First-principles data

formula, method, remark, common logarithm of the doping limit per cubic centimetre
"4H-SiC, doped with 10^18.5 cm⁻³ Al, grown at 2200 °C with anion share 1", VASP (PBEsol with hybrid band edges), "in holes, at the solubility limit", 18.02